Simulation summary

1. β-Ga2O3 (C2/m) with F on 1.67% of the O sites (9.5×10²⁰ cm⁻³), periodic array of neutral dopants, site beside 3 Ga (1 of them tetrahedral), at the undoped r2SCAN lattice, site symmetry m: r²SCAN (remark: not checked against measurements; another form is close in energy, and other methods may prefer it) mean nearest-neighbor distance of F 2.091 Å, shortest nearest-neighbor distance of F 1.933 Å, longest nearest-neighbor distance of F 2.170 Å, displacement of F from the lattice site 0.11 Å, mean nearest-neighbor distance of the replaced atom in the undoped host 1.909 Å, mean linear lattice strain if the cell were freed 0.244 %